DFT results

Q: What does PBEsol on HSE06 geometries give for N on O's site next to N on O's site in HfO2 (Pca21) (charge +1, spin 1/2, on the O site with 3 Hf at a mean 2.10 Å and the O site with 3 Hf at a mean 2.10 Å, about C1 symmetry, nucleus: O with 4 Hf at 2.11 to 2.25 Å, 3.14 Å from the atom with the most spin) (remark: the electron may be partly the host's own)?
A: The ¹⁷O Fermi contact term is -4.16 MHz, the axial component of the ¹⁷O hyperfine tensor, (A∥ − A_iso)/2 is -1.78 MHz, the eQV_zz/h at the ¹⁷O nucleus is -0.88 MHz and the N↑ − N↓ in the atom's Voronoi cell is 0.009 electrons.

Q: What does DD-PBE0 on HSE06 geometries give for interstitial Pt in alpha-Al2O3 (R-3c) (charge -1, spin 1/2, about C1 symmetry, nucleus: O with 3 Al at 1.81 to 1.99 Å and 1 Pt at 2.15 Å, 2.15 Å from the atom with the most spin) (remark: this charge is never the stable one)?
A: The ¹⁷O Fermi contact term is -120 MHz, the axial component of the ¹⁷O hyperfine tensor, (A∥ − A_iso)/2 is -26.3 MHz, the eQV_zz/h at the ¹⁷O nucleus is 2.76 MHz and the N↑ − N↓ in the atom's Voronoi cell is 0.152 electrons.

Q: What does HSE06 hybrid DFT give for the gallium vacancy neighboring a sulfur substitutional on oxygen in β-Ga2O3 (charge 0, spin 1/2, on the Ga site with 4 O at a mean 1.84 Å and the O site with 3 Ga at a mean 1.87 Å, about C1 symmetry, nucleus: O with 3 Ga at 1.83 to 1.99 Å, 3.14 Å from the atom with the most spin) (remark: a lower, rearranged state exists)?
A: The ¹⁷O Fermi contact term is -4.82 MHz, the axial component of the ¹⁷O hyperfine tensor, (A∥ − A_iso)/2 is -3.80 MHz, the eQV_zz/h at the ¹⁷O nucleus is 5.22 MHz, the EFG asymmetry parameter η is 0.44, the N↑ − N↓ in the atom's Voronoi cell is 0.022 electrons and the s-orbital spin population in the atom's PAW sphere is 0.001 electrons.

Q: What does DD-PBE0 on HSE06 geometries give for a niobium substitutional on zirconium neighboring a germanium substitutional on zirconium in monoclinic ZrO2 (charge 0, spin 1/2, about C1 symmetry, nucleus: O with 1 Nb at 2.07 Å and 2 Zr at 2.11 to 2.20 Å, 2.6 Å from the atom with the most spin) (remark: this charge is never the stable one)?
A: The ¹⁷O Fermi contact term is -48.7 MHz, the axial component of the ¹⁷O hyperfine tensor, (A∥ − A_iso)/2 is -6.85 MHz, the eQV_zz/h at the ¹⁷O nucleus is -1.45 MHz and the N↑ − N↓ in the atom's Voronoi cell is 0.059 electrons.

Task: estimate the r2SCAN on HSE06 geometries result for interstitial hydrogen neighboring a lanthanum substitutional on hafnium in HfZrO4 (Pc) (polar orthorhombic phase, Hf and Zr in alternate (001) planes, charge +1, spin 1/2, about C1 symmetry, nucleus: O with 1 O at 2.07 Å, 1 Hf at 2.09 Å, 1 Zr at 2.11 Å and 1 La at 2.31 Å, with the most spin) (remark: a lower, rearranged state exists; in a test radical the isotropic part was over 25% off the all-electron value).
Answer: ¹⁷O Fermi contact term -82.4 MHz and axial component of the ¹⁷O hyperfine tensor, (A∥ − A_iso)/2 -80.1 MHz